GaB4As2P2Sb (space group P1)
functional: MS-B86bl
directional harmonic mean hole mass ⟨1/mh*⟩⁻¹: 0.267 m_0
mixing energy relative to GaB4P4Sb and GaB4As4Sb in the I-4 structure: 2.523 meV per atom

Ba2HfMnO6 (space group Fm-3m)
functional: DFT-PBEsol
remark: not the ground state; doubtful
directional harmonic mean hole mass ⟨1/mh*⟩⁻¹: 3.644 m_0

SnPbGe3Si3 (space group Pm)
functional: DFT-HSE06
remark: doubtful: the gap is so narrow that the bands may be inverted
directional harmonic mean hole mass ⟨1/mh*⟩⁻¹: 0.059 m_0

CuAu-ordered silver indium selenide
functional: rMGGAC
directional harmonic mean hole mass ⟨1/mh*⟩⁻¹: 0.347 m_0

cesium zirconium chloride (space group P-3m1)
functional: DFT-r2SCAN
remark: doubtful: two programs disagree under PBEsol
directional harmonic mean hole mass ⟨1/mh*⟩⁻¹: 2.779 m_0

RaPbTeO6 (space group P312)
functional: DFT-r2SCAN
remark: doubtful
directional harmonic mean hole mass ⟨1/mh*⟩⁻¹: 2.847 m_0

ordered CuInSe0.5S0.5Te (space group C2)
functional: DFT-r2SCAN
remark: doubtful: the gap is so narrow that the bands may be inverted
directional harmonic mean hole mass ⟨1/mh*⟩⁻¹: 0.380 m_0

ordered Cd0.75Zn0.25S0.5Te0.5 (space group R3m)
functional: DFT-r2SCAN
directional harmonic mean hole mass ⟨1/mh*⟩⁻¹: 0.293 m_0

lithium thioindate (space group P-4m2)
functional: DFT-r2SCAN
directional harmonic mean hole mass ⟨1/mh*⟩⁻¹: 0.647 m_0

Cs2CdZnF6 (space group Fm-3m)
functional: DFT-r2SCAN
remark: doubtful
directional harmonic mean hole mass ⟨1/mh*⟩⁻¹: 1.125 m_0

ordered Cs0.5Rb0.5CaAs0.5Sb0.5 (space group P4mm)
functional: MGGAC
remark: doubtful
directional harmonic mean hole mass ⟨1/mh*⟩⁻¹: 3.470 m_0

RbPbIrH6 (space group F-43m)
functional: vdW-DF-cx
remark: doubtful
directional harmonic mean hole mass ⟨1/mh*⟩⁻¹: 1.314 m_0

Cd6ZnSe7 (space group R3m)
functional: DFT-PBEsol
directional harmonic mean hole mass ⟨1/mh*⟩⁻¹: 0.152 m_0
polycrystalline shear modulus in the Voigt-Reuss-Hill approximation: 16.38 GPa
Young's modulus E in the Hill approximation: 44.55 GPa
elastic stiffness constant C11: 78.41 GPa
elastic stiffness constant C12: 41.08 GPa

ordered Mg0.4Zn0.6Se0.4Te0.6 (space group R3m)
functional: r²SCAN+D4
directional harmonic mean hole mass ⟨1/mh*⟩⁻¹: 0.312 m_0

NaAsS2 (space group R-3m)
functional: DFT-r2SCAN
remark: doubtful
directional harmonic mean hole mass ⟨1/mh*⟩⁻¹: 0.879 m_0

LuHOSe (space group P21/m)
functional: DFT-r2SCAN
remark: doubtful
directional harmonic mean hole mass ⟨1/mh*⟩⁻¹: 0.765 m_0

NaBrF2 (space group P63/mmc)
functional: BLYP
directional harmonic mean hole mass ⟨1/mh*⟩⁻¹: 1.551 m_0

ordered RbAuSe0.25S0.75 (space group Imm2)
functional: DFT-PBEsol
directional harmonic mean hole mass ⟨1/mh*⟩⁻¹: 0.822 m_0
polycrystalline shear modulus in the Voigt-Reuss-Hill approximation: 6.92 GPa
Young's modulus E in the Hill approximation: 17.95 GPa
Γ-point frequency of the computational cell's topmost phonon branch: 333.6 1/cm
mixing energy relative to RbAuS and RbAuSe in the Cmcm structure: 1.081 meV per atom
polycrystalline Poisson's ratio ν (Hill average): 0.297

Na2TlPSe4 (space group I-42m)
functional: DFT-PBEsol
remark: doubtful
directional harmonic mean hole mass ⟨1/mh*⟩⁻¹: 1.018 m_0

BaBe2As2 (space group I4/mmm)
functional: SCAN
directional harmonic mean hole mass ⟨1/mh*⟩⁻¹: 0.180 m_0

ordered Na2Al0.5In0.5I3 (space group C2/m)
functional: AM05
directional harmonic mean hole mass ⟨1/mh*⟩⁻¹: 0.503 m_0
mixing energy relative to Na2AlI3 and Na2InI3 in the Immm structure: 0.688 meV per atom

CaMgAgAlS4 (space group I-4)
functional: v2-sregTM
directional harmonic mean hole mass ⟨1/mh*⟩⁻¹: 1.901 m_0

SrHfP2O8 (space group C2/m)
functional: DFT-r2SCAN
remark: doubtful
directional harmonic mean hole mass ⟨1/mh*⟩⁻¹: 5.016 m_0

ordered Cs0.25Rb0.5K0.25F (space group Imm2)
functional: SG4
remark: doubtful
directional harmonic mean hole mass ⟨1/mh*⟩⁻¹: 3.178 m_0

sodium tellurite (space group P321)
functional: DFT-r2SCAN
directional harmonic mean hole mass ⟨1/mh*⟩⁻¹: 4.531 m_0

Ca6SnPbNF (space group F-43m)
functional: mBEEF
directional harmonic mean hole mass ⟨1/mh*⟩⁻¹: 0.107 m_0
mixing energy relative to Ca6Pb2NF and Ca6Sn2NF in the Fm-3m structure: 0.724 meV per atom

ScAl2F9 (space group P-3m1)
functional: EV93
remark: doubtful
directional harmonic mean hole mass ⟨1/mh*⟩⁻¹: 2.902 m_0

CdAl2Se3Te (space group P1)
functional: DFT (LDA)
remark: doubtful
directional harmonic mean hole mass ⟨1/mh*⟩⁻¹: 1.153 m_0

LiTiRhPb (space group F-43m)
functional: DFT-r2SCAN
directional harmonic mean hole mass ⟨1/mh*⟩⁻¹: 0.841 m_0

Zr2Pt2GaSb (space group I-42d)
functional: DFT-PBEsol
directional harmonic mean hole mass ⟨1/mh*⟩⁻¹: 0.610 m_0
polycrystalline shear modulus in the Voigt-Reuss-Hill approximation: 63.32 GPa
Young's modulus E in the Hill approximation: 166.3 GPa
elastic stiffness constant C11: 217.4 GPa
elastic stiffness constant C12: 115.1 GPa

ordered LiSe0.75S0.25 (space group P3m1)
functional: DFT-r2SCAN
directional harmonic mean hole mass ⟨1/mh*⟩⁻¹: 0.780 m_0

Be6S5O (space group P31m)
functional: DFT-r2SCAN
directional harmonic mean hole mass ⟨1/mh*⟩⁻¹: 0.592 m_0
Γ-point frequency of the computational cell's topmost phonon branch: 672.3 1/cm
mixing energy relative to BeO and BeS in the P63mc structure: 106.2 meV per atom